amorphous indium hafnium oxide (In:Hf = 5:1 in atomic ratio) with interstitial hydrogen / HSE06 (relaxed in HSE06) (remark: a learned potential made the glass; not checked against measurements; only 7 of 18 sites gave a value; in r2SCAN it would probably ionise first at some sites; a larger cell would probably lower r2SCAN's barrier at some sites) / standard deviation among sites of the lowest single-hop barrier for hydrogen hopping from a metal to a hydroxyl, charge state -1: 0.27 eV
interstitial F in amorphous In-Ga-Zn oxide (In:Ga:Zn = 1:3:2) / HSE06 (relaxed in HSE06) (remark: a learned potential made the glass; not checked against measurements; a lower hop is often missed; one hop doesn't show how mobile it is) / SD of the lowest hop barrier over sites, F hopping at charge -1: 0.32 eV
interstitial O in a non-crystalline In-Ga-Zn mixed oxide (In:Ga:Zn = 3:1:2 by moles of metal) / HISS (remark: a learned potential made the glass; not checked against measurements; it may sooner change its charge at some sites; a lower hop is often missed; the sites that gave a value needn't be typical) / standard deviation over sites of the lowest single-hop barrier (charge -2, the spare oxide ion moves on): 0.45 eV
interstitial F in a non-crystalline In-Ga-Zn mixed oxide (In:Ga:Zn = 2:1:2 by moles of metal) / HISS (remark: a learned potential made the glass; not checked against measurements; a lower hop is often missed; one hop doesn't show how mobile it is) / SD of the lowest hop barrier over sites, F hopping at charge -1: 0.53 eV
amorphous indium zinc oxide (In:Zn = 1:3 in atomic ratio) with interstitial chlorine / DD-PBE0 (remark: a learned potential made the glass; not checked against measurements; a lower hop is often missed; one hop doesn't show how mobile it is) / SD of the lowest hop barrier over sites, Cl hopping at charge -1: 0.59 eV
substitutional H on an O site in amorphous indium lanthanum oxide (In/La = 5/1) / HSE06 (relaxed in HSE06) (remark: a learned potential made the glass; not checked against measurements; in r2SCAN it would probably ionise first at some sites) / standard deviation among sites of the lowest single-hop barrier for hydrogen hopping from a metal to a hydroxyl, charge state +1: 0.33 eV / lowest single-hop barrier, standard deviation over sites (q = +1, H moves among the metals): 0.41 eV
amorphous indium gallium oxide (In:Ga = 1:1 in atomic ratio) with interstitial oxygen / r²SCAN (remark: a learned potential made the glass; not checked against measurements; it may sooner change its charge at some sites; a lower hop is often missed) / standard deviation over sites of the lowest single-hop barrier (charge -2, the spare oxide ion moves on): 0.33 eV
substitutional fluorine impurity (F_O) in an amorphous oxide of In and Ga in the atomic ratio 1:2 / HSE06 (remark: a learned potential made the glass; not checked against measurements; a lower hop is often missed; one hop doesn't show how mobile it is; the sites that gave a value needn't be typical) / SD of the lowest hop barrier over sites, F hopping at charge +1: 0.73 eV